Simulation summary

Calculations on ordered Hf0.5Zr0.5N (1 0 0) in Pmmn, #59 (14.1 Å film) with DFT (PBEsol) yield an E_surf of 2.81 J m⁻². Calculations on Y3PSe2 (11-20) in P-3m1, #164 (8.0 Å film) with DFT (PBEsol) yield a workfunction of 3.16 eV. With r²SCAN+SOC, we obtain for LaIrAs2 (11-20) in R-3m, #166 (10.2 Å film) (remark: doubtful: it includes the strain energy of another functional's geometry) an E_surf of 1.20 J m⁻². Calculations on a Cd atom occupying a Mg lattice site in Mg2LaPd in Cmcm, #63 (1 in 12) with r2SCAN meta-GGA yield a density of states N(E) averaged over approximately E_F ± 0.4 eV of 0.534 states/eV per atom. With HSE06 hybrid DFT, we obtain for a neutral Ti vacancy in TiRh4Zn2Al in P4/mmm (32-atom cell, from the pure elements) (remark: doubtful: it includes the strain energy of another functional's geometry) a formation enthalpy of 5.08 eV. Calculations on AlTaSe3S in C2/m, #12 with HSE06+D3(BJ) (remark: doubtful: it includes the strain energy of another functional's geometry) yield an energy of mixing ΔE_mix (reference states: AlTaS4 and AlTaSe4, both in space group P2/m) of 1.443 meV per atom. With DFT (PBEsol), we obtain for ZrMnZn2Cu2 in Imm2, #44 a shear sound speed (polycrystalline) of 2.922 km s⁻¹ and a Debye temperature (elastic) of 403.2 K. Calculations on a neutral Sr monovacancy in SrCaPI in R3m, #160 (28-atom cell, from the pure elements) with DFT-LDA (remark: doubtful: it includes the strain energy of another functional's geometry) yield a formation enthalpy of 5.17 eV. Calculations on Cd5SSe4 in I-4 with PET-OMAD-S (machine-learned potential) yield a cell volume per atom of 27.4 Å³/atom. Calculations on a Fe atom occupying a Ge lattice site in stannite Cu2HgGeS4 (1 in 4) with r2SCAN meta-GGA yield a lattice constant a of 5.490 angstrom, a c of 10.53 angstrom, a mean dopant–neighbour distance over the 4 closest atoms of 2.252 angstrom and a relative change in mean atomic volume of -0.319 %. With DFT (PBEsol), we obtain for a neutral Zr vacancy (next to 1 Ga, 12 Mn and 3 Zr) in Zr3Mn8Ga in P3m1 (36-atom cell, from the pure elements) a formation enthalpy of 3.79 eV. Calculations on ZrMoSi in Fmmm, #69 with r²SCAN-L yield a calculated band gap of 0.00 eV. Calculations on Pb2O3 (0 0 1) in Pnma, #62 (8.8 Å film) with mBEEF (remark: doubtful: it includes the strain energy of another functional's geometry) yield an E_surf of 0.51 J m⁻². Calculations on Ir4Co6NiPtAl4 in Fmmm, #69 with r2SCAN meta-GGA (remark: doubtful) yield an energy of mixing ΔE_mix (reference states: Ir2Co3NiAl2 and Ir2Co3PtAl2, both in space group Pmmm) of 6.733 meV per atom. With GAM, we obtain for a neutral Al-on-Sb antisite (site 5 of 6) in Ga6AlAsSb6 in R3m, #160 (42-atom cell) a density of states N(E) averaged over approximately E_F ± 0.4 eV of 0.182 states/eV per atom. With DFT (PBEsol), we obtain for Mg2Hg3Zn2Te7 in Cm a heat of formation of -0.40 eV/atom. Calculations on GdZnAsO (1 0 0) in P4/nmm, #129 (3.9 Å film) with HSE06 hybrid DFT yield an ionization potential (IP) of 4.56 eV. Calculations on a Fe atom occupying a Ni lattice site in MgCeNi4 in F-43m, #216 (1 in 32) with r2SCAN meta-GGA yield a substitutional energy of 0.80 eV. Calculations on NaTl2CrCl6 (10-10) in P-3m1, #164 (11.9 Å film) with DFT (PBEsol) yield an E_surf of 0.08 J m⁻². With SOGGA, we obtain for ordered MnAl0.5Ga0.5Ge in Imma, #74 a magnetic moment of 0.55 Bohr magnetons per atom. With DFT (PBEsol), we obtain for Bi substituting for Zn in Ca5ZnO6 in C2/m (1 in 4) a calculated widest gap in the density of states around E_F of 2.893 eV and a calculated energy gap between occupied and unoccupied states of 0.000 eV. With SCAN+rVV10, we obtain for ordered Mg0.5Hg0.25Zn0.25Se in I-42m, #121 a calculated band gap of 1.53 eV. Calculations on K2Pt (1 1 0) in Fm-3m, #225 (10.6 Å film) with vdW-DF3-opt1 yield an ionization potential (IP) of 3.33 eV. Calculations on YZr2N3 (10-10) in P-3m1, #164 (14.2 Å film) with DFT-LDA yield a workfunction of 3.56 eV.